Computed values

NiNb4S8 in P63/mmc, (0001) surface, slab: large; RPBE; ΔE_ads(OH) at the RPBE level: 0.106 eV
Pd₅PbSe₂ in I4/mmm, no. 139, (001) face; RPBE; ΔE_ads(OH) at the RPBE level: 1.67 eV; ΔE_ads(OOH) at the RPBE level: 4.70 eV; OH adsorption energy minus OOH adsorption energy using the RPBE functional: -3.034 eV
Cu3Au-type ScPt₃, (111) face; RPBE; ΔE_ads(OH) at the RPBE level: -0.33 eV
Tm₂Rh₃Ge₅ in C2/c, no. 15, (001) face; RPBE; ΔE_ads(OH) at the RPBE level: -0.66 eV
Y₃Zn₁₁ in Immm, no. 71, (123) face; RPBE; ΔE_ads(OH) at the RPBE level: -1.18 eV; chlorine adsorption energy calculated with the RPBE functional: -1.87 eV; E_ads(Cl) − E_ads(OH) (RPBE): -0.689 eV
TiAlSi in Cmcm, no. 63, (131) face, slab: large; RPBE; ΔE_ads(OH) at the RPBE level: -1.254 eV
Ti₃Tc₂Al in P4/mmm, no. 123, (001) face; RPBE; ΔE_ads(OH) at the RPBE level: -1.55 eV; chlorine adsorption energy calculated with the RPBE functional: -2.14 eV; E_ads(Cl) − E_ads(OH) (RPBE): -0.598 eV
Zr3Al in Pm-3m; RPBE (remark: −2.16 eV on another face); ΔE_ads(OH) at the RPBE level: -1.936 eV